First-principles data

At the r2SCAN+D3(BJ) level, a neutral La vacancy in LaZnF5 in C2/c (28-atom cell) shows a net spin moment of the cell of 3 μB and a largest spin moment on one atom of 0.353 μB.
At the PET-OMAD-S (machine-learned potential) level, the (10-10) surface of GaZnIr in P-62m, hexagonal (14.4 Å thick) shows a surface energy of 1.5 J/m².